Computed values

We ran r2SCAN meta-GGA on the (010) surface plane of MnBiO$_{4}$ [Cmmm] (10.1 Å film) and found that its net moment is 0.4 μB/atom.
When MnCo$_{2}$Ni$_{5}$ [Fmm2] is calculated with MGGAC, the net moment is 1.4 μB/atom.
We ran r2SCAN+rVV10 on the (110) surface plane of V$_{4}$CrCo [P4/mmm] (6.1 Å film) (remark: doubtful) and found that its net moment is 0.1 μB/atom.
We ran HSE06 hybrid DFT on the (010) surface plane of MnFeS$_{3}$ [P2$_{1}$/m] (9.7 Å film) and found that its net moment is 1.0 μB/atom.